First-principles data

DFT-r2SCAN run on Cs2Sn2BrCl5 (Cm, monoclinic) finished: mean atomic volume = 34.6 Å^3/atom